Q: What does DFT-LDA give for the (100) surface of Y2Pt2Sn (P4/mbm) (3.8 Å film) (remark: doubtful: it includes the strain energy of another functional's geometry)?
A: The surface energy per unit area is 1.58 J/m2.

Task: estimate the DFT (PBEsol) result for Nb4VRu3 (Cmmm).
Answer: enthalpy of formation -0.23 eV atom⁻¹

Q: What does DFT (r2SCAN) give for the neutral scandium self-interstitial (Sc_{i}) in scandium indium nitride (Sc4InN3) (P63/mmc) (48 atoms per supercell)?
A: The largest displacement of a host atom is 0.918 Å.

Task: estimate the DFT (r2SCAN) result for a gallium substitutional on palladium (Ga_{Pd}) in MoSi2-type PdTi2 (I4/mmm) (1/9 substitution).
Answer: electronic density of states near the Fermi level (within about 0.4 eV) 0.724 states/eV per atom

Task: estimate the CAM-B3LYP result for Al4As3B2Sb3 (Cm).
Answer: computed largest eigenvalue gap in the neighborhood of the Fermi level 3.620 eV and computed gap between the highest occupied and lowest unoccupied levels 3.620 eV

Q: What does vdW-DF-cx give for a neutral indium-on-aluminum antisite defect (In_{Al}) (site 1 of 2) in indium gallium aluminum antimonide (In4GaAl3Sb8) (Fmm2) (pure-element reservoirs, 32-atom supercell) (remark: doubtful: it includes the strain energy of another functional's geometry)?
A: The defect formation enthalpy ΔHf is 0.22 eV.

Q: What does PET-OMAD-S (machine-learned potential) give for potassium cadmium tin sulfide (K2CdSnS4) (I-4)?
A: The softest optical mode frequency at q = 0 (negative if unstable) is 50.24 cm^-1.

Q: What does optPBE-vdW give for Ru3NiAl4 intermetallic (I4/mmm)?
A: The electronic density of states near the Fermi level (within about 0.4 eV) is 0.456 states/eV per atom.

Q: What does DFT (PBEsol) give for the (10-11) facet of TaNb6Co6 intermetallic (R-3m) (4.2-Å-thick slab)?
A: The electronic density of states near the Fermi level (within about 0.2 eV) is 1.345 states/eV per atom, the degree of spin polarisation around EF is -1.89 % and the highest spin moment of any atom is 0.644 μB.

Task: estimate the DFT (r2SCAN) result for Pd substituting for Rh (next to 2 Cu, 6 Mg and 6 Rh) in Mg5Rh6Cu (C2/m) (1 in 12).
Answer: ΔE_sub -0.69 eV

Q: What does hybrid DFT (HSE06) give for the (100) facet of titanium tungsten niobium oxide (TiW2NbO8) (Cmm2) (10.1-Å-thick slab) (remark: doubtful: it includes the strain energy of another functional's geometry)?
A: The surface energy per unit area is 1.15 J/m2.

Task: estimate the DFT (PBEsol) result for Sc2Fe3Si (P63/mmc).
Answer: electronic density of states near the Fermi level (within about 0.4 eV) 0.797 states/eV per atom, degree of spin polarisation around EF -5.00 % and highest spin moment of any atom 1.438 μB

Task: estimate the HISS result for a neutral manganese-on-arsenic antisite defect (Mn_{As}) (next to 3 Mn and 6 Nb) in niobium manganese arsenide (NbMnAs) (P-62m) (27 atoms per supercell) (remark: not the ground state; doubtful: the cells may be in different spin or electronic states, so their differences needn't come from the stated change).
Answer: electronic density of states near the Fermi level (within about 0.4 eV) 0.385 states/eV per atom, degree of spin polarisation around EF 14.04 % and cell spin magnetic moment 37.57 μB

Q: What does hybrid DFT (HSE06) give for a sulfur substitutional on phosphorus (S_{P}) (site 5 of 5) in Ba2IP7 (P21/m) (1/28 substitution)?
A: The computed largest eigenvalue gap in the neighborhood of the Fermi level is 0.947 eV, the computed gap between the highest occupied and lowest unoccupied levels is 0.947 eV, the cell spin magnetic moment is 1 μB and the highest spin moment of any atom is 0.198 μB.

Q: What does rev-vdW-DF2 give for Bi4La3LuO4S8 (I4mm)?
A: The average volume per atom is 22.4 Å³/atom.

Q: What does hybrid DFT (HSE06) give for Au6Cu5 intermetallic (Immm)?
A: The computed E_gap is 0.00 eV.